We ran DFT-PBEsol on a HfPtSi₂(010) slab (Pmn2₁, #31) (11.4 Å film) and found that its WF is 3.94 eV.